With r2SCAN, we obtain for Ti4SnC2S (P-6m2) a shortest Ti–C bond length of 2.13 angstrom, a shortest Ti–S bond length of 2.49 angstrom and a shortest Ti–Sn bond length of 2.96 angstrom. With r2SCAN+U, we obtain for rhombohedral B<sub>3</sub>O<sub>9</sub>Sr<sub>3</sub>V (R-3, rhombohedral) a shortest B–O bond length of 1.36 angstrom, a shortest V–O bond length of 2.01 angstrom and a shortest Sr–O bond length of 2.52 angstrom. With r2SCAN, we obtain for orthorhombic NNa<sub>3</sub>O<sub>3</sub>W (Pmn2<sub>1</sub>, orthorhombic) a shortest W–N bond length of 1.76 angstrom, a shortest W–O bond length of 1.83 angstrom, a shortest Na–O bond length of 2.29 angstrom and a shortest Na–N bond length of 2.31 angstrom. Calculations on tetragonal Ga<sub>2</sub>SrZn<sub>6</sub> (P4/mmm, tetragonal) with r2SCAN yield a shortest Zn–Ga bond length of 2.54 angstrom, a closest Zn–Zn contact distance of 2.70 angstrom and a shortest Sr–Ga bond length of 3.26 angstrom. With r2SCAN, we obtain for orthorhombic ClFHRb (Ima2, orthorhombic) a shortest H–F bond length of 1.00 angstrom, a shortest H–Cl bond length of 1.80 angstrom and a shortest Rb–F bond length of 3.06 angstrom. Calculations on tetragonal SnTi<sub>2</sub> (I4/mmm, tetragonal) with r2SCAN yield a closest Ti–Ti contact distance of 2.84 angstrom and a shortest Ti–Sn bond length of 2.91 angstrom. Calculations on tetragonal Hg<sub>4</sub>Ra (I4/mmm, tetragonal) with r2SCAN yield a closest Hg–Hg contact distance of 2.90 angstrom and a shortest Ra–Hg bond length of 3.61 angstrom. Calculations on rhombohedral La<sub>3</sub>Pt<sub>7</sub>Rh<sub>2</sub> (R-3m, rhombohedral) with r2SCAN yield a shortest Rh–Pt bond length of 2.66 angstrom, a closest Pt–Pt contact distance of 2.70 angstrom, a shortest La–Pt bond length of 3.12 angstrom and a shortest La–Rh bond length of 3.14 angstrom. Calculations on hexagonal Pt<sub>3</sub>Sn (P6<sub>3</sub>/mmc, hexagonal) with r2SCAN yield a closest Pt–Pt contact distance of 2.84 angstrom and a shortest Pt–Sn bond length of 2.85 angstrom. Calculations on monoclinic Ba<sub>2</sub>Se<sub>2</sub>SnTe<sub>2</sub> (P2<sub>1</sub>/m, monoclinic) with r2SCAN+rVV10 yield a shortest Sn–Se bond length of 2.54 angstrom, a shortest Sn–Te bond length of 2.72 angstrom and a shortest Ba–Se bond length of 3.32 angstrom. With r2SCAN, we obtain for Li3Ce2ThSe6 (C2/m) a shortest Li–Se bond length of 2.84 angstrom, a shortest Th–Se bond length of 2.93 angstrom and a shortest Ce–Se bond length of 2.99 angstrom. Calculations on Pd5AlSe (P4/mmm) with r2SCAN yield a shortest Pd–Se bond length of 2.58 angstrom, a shortest Pd–Al bond length of 2.71 angstrom and a closest Pd–Pd contact distance of 2.71 angstrom.